Simulation summary

crystal  space group  system  method  remark  result
Pd₃Rb₂Te₄  Fmmm, #69  temperature: 300  r²SCAN  -  lattice thermal conductivity in its best direction at 300 K by the Boltzmann equation in r2SCAN 0.71 W/(m K); mean lattice thermal conductivity with one isotope of each element at 300 K by the Boltzmann equation in r2SCAN 0.53 W/(m K); share of the heat-carrying phonons' scattering that is by four-phonon collisions at 300 K by the Boltzmann equation in r2SCAN 19.0 %; free path beyond which half of the heat is carried at 300 K by the Boltzmann equation in r2SCAN 9.0 nm; lattice thermal conductivity along a at 300 K by the Boltzmann equation in r2SCAN 0.71 W/(m K); lattice thermal conductivity along b at 300 K by the Boltzmann equation in r2SCAN 0.63 W/(m K)
PbTaO3F  P21/c  temperature: 300  r²SCAN  -  lattice thermal conductivity in its best direction at 300 K by the Boltzmann equation in r2SCAN 0.94 W/(m K); mean lattice thermal conductivity with one isotope of each element at 300 K by the Boltzmann equation in r2SCAN 0.87 W/(m K); share of the heat-carrying phonons' scattering that is by four-phonon collisions at 300 K by the Boltzmann equation in r2SCAN 16.0 %; free path beyond which half of the heat is carried at 300 K by the Boltzmann equation in r2SCAN 5.7 nm; lattice thermal conductivity along a at 300 K by the Boltzmann equation in r2SCAN 0.80 W/(m K); lattice thermal conductivity along b at 300 K by the Boltzmann equation in r2SCAN 0.89 W/(m K)
zircon-type YAsO₄  I4₁/amd, #141  temperature: 300  r²SCAN  -  lattice thermal conductivity in its best direction at 300 K by the Boltzmann equation in r2SCAN 18.02 W/(m K); mean lattice thermal conductivity with one isotope of each element at 300 K by the Boltzmann equation in r2SCAN 13.45 W/(m K); share of the heat-carrying phonons' scattering that is by four-phonon collisions at 300 K by the Boltzmann equation in r2SCAN 5.4 %; free path beyond which half of the heat is carried at 300 K by the Boltzmann equation in r2SCAN 36.5 nm; lattice thermal conductivity along a at 300 K by the Boltzmann equation in r2SCAN 11.14 W/(m K); lattice thermal conductivity along b at 300 K by the Boltzmann equation in r2SCAN 11.14 W/(m K)
chalcopyrite-type BeSiP₂  -  temperature: 300  r²SCAN  -  lattice thermal conductivity in its best direction at 300 K by the Boltzmann equation in r2SCAN 131.61 W/(m K); mean lattice thermal conductivity with one isotope of each element at 300 K by the Boltzmann equation in r2SCAN 128.76 W/(m K); share of the heat-carrying phonons' scattering that is by four-phonon collisions at 300 K by the Boltzmann equation in r2SCAN 5.1 %; free path beyond which half of the heat is carried at 300 K by the Boltzmann equation in r2SCAN 638.2 nm; lattice thermal conductivity along a at 300 K by the Boltzmann equation in r2SCAN 123.90 W/(m K); lattice thermal conductivity along b at 300 K by the Boltzmann equation in r2SCAN 123.90 W/(m K)
ZnHgS₂  I4̄2d, #122  temperature: 300  r2SCAN+rVV10  -  lattice thermal conductivity in its best direction at 300 K by the Boltzmann equation in r2SCAN 1.15 W/(m K); mean lattice thermal conductivity with one isotope of each element at 300 K by the Boltzmann equation in r2SCAN 1.10 W/(m K); share of the heat-carrying phonons' scattering that is by four-phonon collisions at 300 K by the Boltzmann equation in r2SCAN 35.5 %; free path beyond which half of the heat is carried at 300 K by the Boltzmann equation in r2SCAN 9.3 nm; lattice thermal conductivity along a at 300 K by the Boltzmann equation in r2SCAN 1.06 W/(m K); lattice thermal conductivity along b at 300 K by the Boltzmann equation in r2SCAN 1.06 W/(m K)
Nb₂Au₃Cu₃Se₈  P4̄3m, #215  -  r²SCAN  -  lattice thermal conductivity in its best direction at 300 K by the Boltzmann equation in r2SCAN 0.67 W/(m K)
Pd₂SeI₂  P4₁2₁2, #92  temperature: 300  r²SCAN  -  lattice thermal conductivity in its best direction at 300 K by the Boltzmann equation in r2SCAN 0.72 W/(m K); mean lattice thermal conductivity with one isotope of each element at 300 K by the Boltzmann equation in r2SCAN 0.68 W/(m K); share of the heat-carrying phonons' scattering that is by four-phonon collisions at 300 K by the Boltzmann equation in r2SCAN 31.7 %; free path beyond which half of the heat is carried at 300 K by the Boltzmann equation in r2SCAN 3.6 nm; lattice thermal conductivity along a at 300 K by the Boltzmann equation in r2SCAN 0.63 W/(m K); lattice thermal conductivity along b at 300 K by the Boltzmann equation in r2SCAN 0.63 W/(m K)
CoTb₂GeO₆  P2₁/c, #14  temperature: 300  r2SCAN+rVV10  without scattering by spins  lattice thermal conductivity in its best direction at 300 K by the Boltzmann equation in r2SCAN 7.53 W/(m K); mean lattice thermal conductivity with one isotope of each element at 300 K by the Boltzmann equation in r2SCAN 6.92 W/(m K); lattice thermal conductivity along a at 300 K by the Boltzmann equation in r2SCAN 6.80 W/(m K); lattice thermal conductivity along b at 300 K by the Boltzmann equation in r2SCAN 6.44 W/(m K); lattice thermal conductivity along c at 300 K by the Boltzmann equation in r2SCAN 7.48 W/(m K)